Computed values

- Hg2Cd3S3Se2 (space group #160): Stillinger-Weber (force field) elastic tensor component C44 26.85 GPa, Poisson's ratio (Hill) 0.282, longitudinal wave speed cL in a polycrystal 3.958 km/s, polycrystalline transverse sound velocity 2.181 km/s, elastic Debye temperature θD 244.0 K
- bcc elemental tantalum: GGA-PBEsol elastic tensor component C44 81.34 GPa [lab value: C44 82.6 GPa (cubic, single crystal, 298 K)]